| compound | theory | remark | reaction energy (each species adsorbed separately) [eV] |
|---|---|---|---|
| cyclo[C(CHCH2)CHCHCHCH]* + O* → cyclo[C(CHCH)CHCHCHCH]* + OH* on Ru(10-11) | optB88-vdW//rev-vdW-DF2 | not checked against measurements | 0.37 |